Computed values

- C4EuZr (C2/m): DFT (PBEsol) ⟨d_NN⟩ (Eu site, 10-fold coordination) 2.662 angstrom